{"compound": "dissociation of adsorbed CH3CH(CH3)OH into adsorbed CH3CH(CH3)O and H on (CH3)3CN-precovered Mo(110) (2.9 (CH3)3CN per nm²)", "system": "surface cell area 1.75 nm²", "method": "RPBE//rev-vdW-DF2", "remark": "the clean surface's cell may differ in width", "change in transition-state energy from the clean surface, with both energies relative to the gas [eV]": 1.23}
{"compound": "the reaction Si3H8* → SiH3SiHSiH3* + H* on Si-terminated C54-TiSi2(111) precovered with 8.8 Br per nm²", "system": "1.36 nm² cell", "method": "rev-vdW-DF2", "remark": "this method missed its lab check on clean surfaces' barriers; the layer has a lower arrangement that the search missed; the surface itself rearranges; counts from the reactant's rearranged layer; the top may be too high, as its layer is in a higher form than the reactant's; the search may have missed a lower arrangement of the layer; may include a further rebuilding of the surface; the layer is metastable; it binds differently on the clean surface; the clean surface's value is doubtful", "change in transition-state energy from the clean surface, with both energies relative to the gas [eV]": 2.40}